Calculated properties

TaLi3O4 (P2/c) | HSE06 | net spin moment 0.00 μ_B/atom
HgLi2SiO4 (Pmn21) | QSGW | theoretical bandgap 5.16 eV
InZnSbO5 (Cmc21) | HSE06 | theoretical bandgap 2.77 eV
Zn2CdCaF8 (I-4) | r2SCAN | theoretical bandgap 4.95 eV
NiGaGe (R-3m), (01-12) surface | RPBE | CO adsorption energy (RPBE) -0.75 eV
HgAg4Ge2S7 (Cc) | HSE06 | theoretical Eg^dir 1.65 eV | density 5.15 g/cm^3 | energy above the convex hull of competing phases 2 meV per atom; vs experiment: density = 5.321 g/cm³ (monoclinic, X-ray density)
In2Pb2SrO8 (P21/m) | r2SCAN | net spin moment 0.00 μ_B/atom
CsGaS2-mC16 (C2/c) | evGW0 | theoretical bandgap 5.39 eV
Sn3Ga4Ti12C8 (R3m) | PBEsol | formation energy -0.69 eV atom⁻¹
Be6KIBr12 (R-3) | r2SCAN+rVV10 | shear modulus of elasticity 7 GPa | Young's modulus of elasticity 17 GPa
HfTa3Ni2 (Fmm2), (021) surface, no spin | r2SCAN | E_surf 2.74 J m-2
CuLiO2 (C2/m) | r2SCAN+U+rVV10 | formation energy -1.24 eV atom⁻¹
LaSrPTe (R3m), (11-20) slab | r2SCAN | adsorption energy of intact H2 (r²SCAN) -0.18 eV
In2Cr3O12 (R-3), (01-12) surface, no spin | r2SCAN | E_surf 0.38 J m-2
Sc2WRu5B2 (P4/mbm), (210) surface | r2SCAN | E_surf 2.72 J m-2
VS (C2/m) | HSE06 | theoretical Eg^dir 2.37 eV